First-principles data

Within EV93, the (100) surface of CaZn2GaAl [I-4m2] (10.1 Å film) (remark: doubtful) is found to have a mean density of states in a window of roughly ±0.2 eV centred on E$_F$ of 0.401 states/eV per atom.

InAlGa2P3Sb [Pm] was studied in PET-OMAD-S (machine-learned potential), where its volume per atom equals 23.5 Å³ per atom.

Within LDA, the (010) surface of Ba$_3$LaO$_4$ [No. 12] (d$_{slab}$ = 9.4 Å) (remark: doubtful: it includes the strain energy of another functional's geometry) is found to have an E$_{surf}$ of 0.98 J/m2.

The (11-20) surface of InGaF$_6$ [No. 148] (d$_{slab}$ = 10.3 Å) was studied in HSE06, where its E$_{surf}$ equals 0.71 J/m2.

The neutral point defect Va$_{K}$ in K$_2$ZrTaO$_6$ [No. 225] (30-atom supercell, elemental reference states) was studied in PET-MAD-S 1.6 (machine-learned potential), where its defect formation energy equals 5.34 eV.

The (110) surface of Zr$_2$TaFe [No. 99] (d$_{slab}$ = 10.9 Å) was studied in PET-OMat-S (machine-learned potential), where its E$_{surf}$ equals 1.56 J/m2.

Within LDA, Bi$_3$Se$_3$O [No. 176] (remark: doubtful) is found to have a mean density of states in a window of roughly ±0.4 eV centred on E$_F$ of 0.319 states/eV per atom.

The (11-20) surface of Ag$_2$ZrCl$_6$ [No. 148] (d$_{slab}$ = 9.9 Å) was studied in r2SCAN, where its E$_{vac}$ − E$_{CBM}$ equals 4.38 eV.

Within r²SCAN+SOC, Y$_4$BS$_3$ [No. 65] is found to have a mean density of states in a window of roughly ±0.4 eV centred on E$_F$ of 0.265 states/eV per atom.

Within r²SCAN+D3(BJ), the point defect Zr$_{Y}$ (site 1 of 4) in Y$_4$Al$_4$O$_{11}$ [No. 6] (site fraction 1/8) is found to have a net magnetic moment of the simulation cell (spin only) of 1 μ_B and a largest atomic spin magnetic moment of 0.525 μ_B.

Within MACE-MPA-0 (machine-learned potential), BiSb$_3$Se$_6$ [No. 11] is found to have a heat of formation of -0.29 eV atom⁻¹.

CdHgGeTe4 [C2] was studied in HSE06, where its electron effective mass equals 0.15 m₀.

Within r2SCAN, the (001) surface of Pt2Cu [Pnma] (8.1 Å film) is found to have an E$_{surf}$ of 1.82 J/m2.

Within PBEsol, the (11-20) surface of Co$_3$PtCu$_3$ [No. 160] (d$_{slab}$ = 6.4 Å) is found to have a total magnetic moment per atom of 0.80 μ_B/atom.

The (11-20) surface of LaY$_2$ScIn$_4$ [No. 166] (d$_{slab}$ = 13.1 Å) was studied in HSE06, where its workfunction equals 3.51 eV.

Within HSE06, the point defect Pb$_{In}$ in CuAu-ordered CuInS$_2$ (site fraction 1/8) (remark: doubtful: it includes the strain energy of another functional's geometry) is found to have a substitution energy of 1.92 eV.

MgBe$_3$Po$_4$ [No. 215] was studied in HSE06, where its Voigt–Reuss–Hill shear modulus equals 23.96 GPa, its aggregate Young's modulus Y (VRH) equals 61.17 GPa, its E$_{mix}$ (ref. BePo and MgPo, both F-43m) equals 62.43 meV per atom, its isotropic Poisson ratio (VRH) equals 0.277, its polycrystalline longitudinal elastic wave velocity v$_l$ equals 3.419 km s⁻¹ and its polycrystalline shear wave velocity equals 1.900 km s⁻¹.

Within vdW-DF-cx, the point defect Ta$_{Y}$ in Y$_2$IrPt$_3$Al$_4$ [No. 115] (site fraction 1/8) (remark: doubtful: it includes the strain energy of another functional's geometry) is found to have a substitution energy of 3.27 eV.

The (101) surface of PrZnSbO [No. 129] (d$_{slab}$ = 7.5 Å) was studied in PBEsol, where its mean nearest-neighbor separation equals 2.434 Å, its geometric slab thickness excluding atomic radii equals 7.431 Å and its shortest interatomic distance equals 2.204 Å.

Within SCAN, Mg substituting for Sc in NiAs-type ScTe [P63/mmc] (12.5% Mg) is found to have a mean density of states in a window of roughly ±0.4 eV centred on E$_F$ of 0.658 states/eV per atom.

The (100) surface of CaFePN [No. 129] (d$_{slab}$ = 5.4 Å) was studied in PBEsol, where its E$_{surf}$ equals 1.96 J/m2.

Within PBEsol, the point defect Pt$_{Ge}$ in L12 Fe$_3$Ge (site fraction 1/8) is found to have a mean density of states in a window of roughly ±0.4 eV centred on E$_F$ of 0.826 states/eV per atom, an electron spin polarization in an energy window around E$_F$ of -35.92 %, a net magnetic moment of the simulation cell (spin only) of 52.83 μ_B and a largest atomic spin magnetic moment of 2.250 μ_B.

The (010) surface of AlNbO$_4$ [No. 15] (d$_{slab}$ = 10.1 Å) was studied in HSEsol, where its IP equals 8.09 eV.

Within r²SCAN+SOC, the (100) surface of ScRu$_2$Ga$_2$ [No. 127] (d$_{slab}$ = 3.5 Å) is found to have a mean density of states in a window of roughly ±0.2 eV centred on E$_F$ of 0.550 states/eV per atom.

CoPd$_8$ [No. 139] was studied in PET-OMat-S (machine-learned potential), where its Voigt–Reuss–Hill shear modulus equals 51.05 GPa, its aggregate Young's modulus Y (VRH) equals 138.2 GPa, its C11 equals 246.9 GPa, its C12 equals 87.67 GPa, its C13 equals 139.4 GPa and its C33 equals 193.8 GPa.

Within HSE06, the (100) surface of Rb2NiBr5 [I4mm] (11.1 Å film) is found to have a calculated band gap E$_g$ of 1.01 eV.

Within PBEsol, the point defect Sb$_{Pt}$ in PtTe [No. 194] (site fraction 1/16) (remark: doubtful: two programs disagree under PBEsol) is found to have a substitution energy of 1.18 eV.

A neutral H interstitial in La3Au2Ag3 [P-62m] (24-atom cell) was studied in PBEsol, where its mean density of states in a window of roughly ±0.4 eV centred on E$_F$ equals 0.691 states/eV per atom.

Within r2SCAN, the point defect Pb$_{W}$ in WPt$_2$ [No. 71] (site fraction 1/9) is found to have a substitution energy of 2.13 eV.

A neutral vacancy on the Ta sublattice (site 2 of 2) in Ta2WVS8 [P3m1] (36-atom host supercell) was studied in rVV10, where its average outward relaxation of the first-neighbor shell around the defect equals -0.022 Å and its largest host-atom relaxation distance equals 0.049 Å.

Within MS-PBEl, FeCoB [No. 46] is found to have a total magnetic moment per atom of 1.17 μ_B/atom.

HfV3In2C2 [P3m1] was studied in HSE06 (remark: doubtful: it includes the strain energy of another functional's geometry), where its heat of formation equals -0.50 eV atom⁻¹.